Formula	System	Theory	Remark	Initial-state O 1s core-level binding energy shift relative to the O average in the defect-free film [eV]	Initial-state O 1s core-level binding energy shift relative to the same atom in the defect-free structure [eV]
amorphous InGaZnO_x (In/Ga/Zn molar ratio 2/1/1)	O atom (bonded to 2 In and 1 Ga; 3.77 Å from the defect) at an O vacancy (charge +2; the missing O was bonded to 2 In and 1 Ga; nearest metals In at 2.2 Å, Ga at 2.9 Å, Zn at 3.2 Å, In at 3.4 Å and Ga at 3.8 Å)	r2SCAN meta-GGA	not checked against measurements; a learned potential made the glass; without the cell's charged background, about 0.2 eV higher per unit of positive charge; with the core hole its sign may differ	-0.28	-0.17
am-InGaZnO4	O atom (bonded to 1 In and 2 Ga; 2.81 Å from the defect) at an O vacancy holding one H (charge -1; as H on metal; the missing O was bonded to 1 In, 1 Ga and 1 Zn; nearest metals In at 1.5 Å, Ga at 1.6 Å, Ga at 2.6 Å, Ga at 3.5 Å and Ga at 3.6 Å)	r2SCAN meta-GGA	not checked against measurements; a learned potential made the glass; the structure isn't a minimum in HSE06; metals trap two of the electrons, and in HSE06 such forms are almost never as stable as charge +1; without the cell's charged background, about 0.2 eV higher per unit of positive charge; with the core hole its sign may differ	-0.18	-0.07
amorphous InGaZnO_x (In/Ga/Zn molar ratio 10/1/1)	O atom (bonded to 4 In; 2.66 Å from the defect) (the lower in shift of 2 such) at an O vacancy holding one H (charge -1; as H on metal; the missing O was bonded to 4 In; nearest metals In at 1.7 Å, In at 1.9 Å, In at 2.2 Å, In at 3.1 Å and In at 3.7 Å)	r2SCAN meta-GGA	not checked against measurements; a learned potential made the glass; it may ionize in a larger cell; metals trap two of the electrons, and in HSE06 such forms are almost never as stable as charge +1; without the cell's charged background, about 0.2 eV higher per unit of positive charge; with the core hole its sign may differ	0.26	-0.03
amorphous Ga2O3	O atom (bonded to 3 Ga; 2.88 Å from the defect) at interstitial H (charge +1; as a hydroxyl; nearest metals Ga at 2.3 Å, Ga at 2.4 Å, Ga at 2.4 Å, Ga at 2.8 Å and Ga at 3.0 Å)	r2SCAN meta-GGA	not checked against measurements; a learned potential made the glass; without the cell's charged background, about 0.2 eV higher per unit of positive charge; with the core hole its sign may differ	0.01	0.12